compound; case; method; remark; 12 eV total electron ionisation (EI) cross-section [Å²]; 15 eV total electron ionisation (EI) cross-section [Å²]; 20 eV total electron ionisation (EI) cross-section [Å²]; 30 eV total electron ionisation (EI) cross-section [Å²]; 50 eV total electron ionisation (EI) cross-section [Å²]; 70 eV total electron ionisation (EI) cross-section [Å²]
gaseous MnCl3; name: manganese trichloride; binary-encounter-Bethe (BEB) theory on Hartree-Fock orbitals with an ωB97M-V threshold; "not checked against measurements; its ionization threshold is unsure; Hartree-Fock's electronic state may differ from DFT's"; 0.0478; 1.06; 3.95; 7.72; 10.9; 11.6
gaseous SnCl3(OtBu); name: (tert-butoxo)trichlorotin; binary-encounter-Bethe (BEB) theory on Hartree-Fock orbitals with an ωB97M-V threshold; not checked against measurements; 0.161; 1.70; 6.96; 14.7; 21.5; 23.0
gaseous NbCl5(CO); name: carbonylpentachloroniobium; binary-encounter-Bethe (BEB) theory on Hartree-Fock orbitals with an ωB97M-V threshold; "not checked against measurements; Hartree-Fock's electronic state may differ from DFT's"; 0.126; 1.65; 6.43; 13.3; 19.1; 20.4
gaseous BCl2(NCO); name: dichloro(isocyanato)borane; binary-encounter-Bethe (BEB) theory on Hartree-Fock orbitals with an ωB97M-V threshold; not checked against measurements; 0.0400; 0.802; 3.00; 6.65; 10.0; 11.0